Computed values

1. La3AuO6 (space group No. 10): r2SCAN+rVV10 (remark: doubtful: it includes the strain energy of another functional's geometry) formation energy -3.03 eV/atom
2. CaBi2S4 (space group No. 166): rev-vdW-DF2 formation energy -1.00 eV/atom
3. Fe5Pt4Ni (space group No. 123): r2SCAN meta-GGA formation energy -0.28 eV/atom
4. DyGaH4F2 (space group No. 139): SevenNet-0 (machine-learned potential) elastic constant C11 36.21 GPa, elastic constant C12 28.53 GPa, elastic constant C13 -5.06 GPa, elastic constant C33 128.1 GPa, elastic constant C44 -50.81 GPa
5. Ni2Mn3GaO8 (space group No. 13): PBE+U lattice constant a 6.127 Å, lattice constant b 6.121 Å, lattice constant c 10.19 Å, β of the conventional cell 126.0 °
6. La2Fe2CoPtB4 (space group C222), -1.5% uniaxial strain along [001]: r2SCAN meta-GGA lattice constant a 5.263 Å, lattice constant b 10.27 Å, lattice constant c 5.176 Å, density 8.152 g/cm³, mean distance to the nearest neighbour 2.189 Å, shortest distance from B to its first shell of neighbours 1.930 Å
7. WPt4Ir3 (space group No. 139): PET-OMat-S (machine-learned potential) (remark: without LO-TO splitting) highest zone-center phonon frequency 178 cm-1
8. BiCN2F (space group No. 63): r2SCAN+SOC hole mass (harmonic mean over directions) 0.605 m_e
9. BaCeCo2O6 (space group P4/mmm), at 2 GPa: DFT (PBEsol) volume 10.8 Å³/atom
10. Ba2OsP2 (space group No. 139), at a pressure of 4 GPa: DFT-LDA net magnetic moment 0.05 μB/atom
11. Cd3PbS3Se (space group No. 123): r2SCAN meta-GGA reflectance at 589 nm 35.21 %, refractive index at 193 nm 1.402, extinction coefficient at 193 nm 1.710
12. MgCl2 (magnesium dichloride), 2D slab, biaxial strain ε∥ = -0.5%: HSE06 hybrid DFT ionization energy 9.21 eV
13. Ti4Mo (space group No. 87), uniaxially strained by +1% along [100]: DFT (PBEsol) volume 16.2 Å³/atom
14. Ti3MoAl2 (space group No. 65), +3% (100) biaxial strain: r2SCAN meta-GGA lattice constant a 4.443 Å, lattice constant b 13.98 Å, lattice constant c 6.426 Å, density 4.882 g/cm³, mean distance to the nearest neighbour 2.725 Å, shortest distance from Mo to its first shell of neighbours 2.689 Å
15. ScOI (scandium oxyiodide) (space group No. 13), with the lattice vectors of FeOI: PBE0 calculated band gap 3.58 eV
16. Mg3Be2Se4Te (space group No. 160): HSE06 hybrid DFT mean electron effective mass 0.21 m_e
17. Sr3Fe2Ge4O14 (space group No. 5): PBE+U largest spin moment on one atom 4.280 μB
18. AuPd2CuSn2 (space group No. 156): PET-OMat-S (machine-learned potential) (remark: without LO-TO splitting) highest zone-center phonon frequency 161 cm-1
19. Li2CrCl4 (space group C2/m): OFR2 largest spin moment on one atom 3.685 μB
20. NaCaLuH6 (space group P-6), -0.8% biaxial strain in the (11-20) plane: r2SCAN meta-GGA volume 10.6 Å³/atom
21. TaGeAs (space group No. 129): SCAN density of states within about 0.2 eV of the Fermi level 0.250 states/eV per atom
22. CsNaZnS2 (space group No. 15), uniaxially strained by +3% along [100]: r2SCAN meta-GGA hole mass (harmonic mean over directions) 0.934 m_e, energy relative to the unstrained cell 1.174 meV/atom, uniaxial stress, positive in tension 0.542 GPa
23. Dy3Ag3Si2Ge (space group No. 189): PBEsol+SOC density of states within about 0.2 eV of the Fermi level 2.578 states/eV per atom, largest spin moment on one atom 4.592 μB, largest orbital moment on one atom, in size 3.086 μB
24. SrAuSeF (space group No. 129): DFT (PBEsol) volume 19.3 Å³/atom